DFT results

alpha-quartz SiO2 (space group P3221), +0.75% uniaxial strain along [0001] / PBEsol / lowest optical phonon at the zone centre (negative if imaginary) 119.9 cm⁻¹ / mean electronic relative permittivity 2.473; vs measured: unstrained SiO2 (α-quartz, P3121): electronic permittivity = 2.4
ordered Sc0.5In0.25Ga0.25N (space group P21/m), (001) biaxial strain, ε = -2.4% / PET-OMat-S (machine-learned potential) / volume 11.1 Å³ per atom
ordered PtTe0.5Se1.5 (space group P2/m) / LDA (remark: doubtful) / density of states within about 0.4 eV of the Fermi level 0.296 states/eV per atom
L12 PtNi3 (space group Pm-3m), constrained to the PtCu3 lattice / PET-OMat-S (machine-learned potential) / longitudinal speed of sound in a polycrystal 4.462 km/s / transverse speed of sound in a polycrystal 2.389 km/s / elastic Debye temperature 339.2 K
ordered Hf0.4Zr0.6O2 (space group R-3m), under 2 GPa / PBE / calculated band gap 3.42 eV
HfZrSn2S4Se4 (space group P3m1) / LDA (remark: doubtful: it includes the strain energy of another functional's geometry) / formation energy -0.98 eV per atom
Ti4O5 (space group I4/m), under 6 GPa / PBE / lattice constant a 6.571 Å / lattice constant c 4.140 Å / density 5.043 g/cm³ / mean distance to the nearest neighbour 2.029 Å / shortest distance from Ti to its first shell of neighbours 1.997 Å / longest distance from Ti to its first shell of neighbours 2.134 Å; vs measured: Ti4O5 (tetragonal, I4/m) at ambient pressure: a = 6.632, c = 4.156 Å (phase stable below 720 C, X-ray diffraction)
MnZnTe2 (space group R3m) / LDA (remark: not the ground state; doubtful) / density of states within about 0.2 eV of the Fermi level 0.471 states/eV per atom / energy relative to the Pnnm structure -4.70 meV/atom
K2Li8TaNbO10 (space group P1) / LDA / calculated band gap 4.17 eV
ordered In0.25Ga0.75Se0.75S0.25 (space group P3m1), +1.5% uniaxial deformation along [0001] / PBE+D3(BJ) / lowest optical phonon at the zone centre (negative if imaginary) 16.47 cm⁻¹
HfTiN2 (space group P-6m2) / PBEsol / formation energy -1.55 eV per atom
CdSnO2 (space group P4mm), constrained to the MgSnO2 lattice / HSE06@PBE / calculated smallest direct gap 1.562 eV
SnPtS4, sheet, in-plane εxx = εyy = +2% / PBEsol / electron affinity 5.01 eV
NbSi7C8 (space group Cm) / GFN1-xTB (tight binding) / volume 11.6 Å³ per atom
SnSi4CGe4 (space group Cm), +1.6% biaxial strain in the (001) plane / LDA / density of states within about 0.2 eV of the Fermi level 0.082 states/eV per atom
Hf2Ru5N7 (space group C2/m) / rev-vdW-DF2 / density of states within about 0.4 eV of the Fermi level 0.506 states/eV per atom
MnPTe3, sheet / PBE / magnetic moment 0.84 μB per atom
ordered Sc0.5In0.5N (space group P4/mmm), -1% uniaxial deformation along [100] / PBEsol / lattice constant c 4.624 Å / density 6.564 g/cm³ / mean distance to the nearest neighbour 2.267 Å / shortest distance from N to its first shell of neighbours 2.267 Å / longest distance from N to its first shell of neighbours 2.312 Å / mean transverse strain 0.236 %
Ba3HfTi2O9 (space group Pmm2), (001) biaxial strain, ε = +1.6% / PBE0 / calculated smallest direct gap 4.561 eV
YZrCl2, sheet, in-plane εxx = εyy = +2.4% / r2SCAN (remark: doubtful) / work function 4.86 eV
CdHg3S2Se2 (space group P3m1) / SCAN / calculated band gap 0.00 eV
ZnSiN2 (space group R3m) / PET-OMat-S (machine-learned potential) / lowest optical phonon at the zone centre (negative if imaginary) 175.5 cm⁻¹
ZrSiO4 (space group F-43m), (110) biaxial strain, ε = -1.5% / AM05 / energy relative to the unstrained cell 3.493 meV/atom / mean in-plane stress, positive in tension -1.552 GPa
MoS2, sheet, in-plane εxx = εyy = +1% / LAK / ionization energy 6.14 eV